First-principles data

## Cs₂NiO₂ (cesium nickel oxide) (I4/mmm, #139)
DFT-LDA results
magnetization M: 0.40 μ_B/atom

## AgFeS₂ (silver iron sulfide) (I4̄, #82)
mTASK results
magnetization M: 0.00 μ_B/atom

## γ′-TiCo₃
LDA (VWN) results
magnetization M: 0.00 μ_B/atom

## Ti-Co-Cu compound Ti₃Co₂Cu (P4/mmm, #123), biaxially strained by +3% in the (001) plane
rMS-RPBEl results
magnetization M: 0.16 μ_B/atom

## Ir-Co-Ni compound Ir₂CoNi (C2/m, #12)
DFT-LDA results
magnetization M: 0.51 μ_B/atom

## CsCl-type RhMn, same cell size and shape as RhGa
HSE12s results
magnetization M: 2.52 μ_B/atom

## V-Mn-Ir-Pt compound VMnIrPt (Pmmm, #47)
LDA (VWN) results
remark: doubtful
magnetization M: 0.32 μ_B/atom

## SrVZnF₆ (strontium vanadium zinc fluoride) (P312, #149)
PBEsol+SOC results
magnetization M: 0.33 μ_B/atom

## NaLaVO4 (P4/nmm)
TM results
remark: not the ground state
magnetization M: 0.14 μ_B/atom

## WV2S2Se4 (Cm), on the lattice of WMo2S2Se4
rVV10 results
magnetization M: 0.15 μ_B/atom

## MnAgF₆ (manganese silver fluoride) (R3̄, #148)
r2SCAN meta-GGA results
magnetization M: 0.50 μ_B/atom

## Pt-Cu-Ni compound Pt₂Cu₃Ni₃ (Fmmm, #69)
GGA-PBEsol results
magnetization M: 0.14 μ_B/atom

## Pt-Co-In compound Pt₂CoIn (P4/mmm, #123)
GGA-PBEsol results
magnetization M: 0.46 μ_B/atom

## Mo-Pt-Ni compound MoPt₂Ni (P4/mmm, #123)
GGA-PBEsol results
magnetization M: 0.32 μ_B/atom

## CuV₂O₆ (copper vanadium oxide) (P1̄, #2), under uniaxial strain of -0.5% in the [001] direction
HSEsol results
magnetization M: 0.11 μ_B/atom

## Cr₂O₃ (chromium oxide) (R3̄c, #167)
LC-ωPBE results
remark: not the ground state
magnetization M: 1.20 μ_B/atom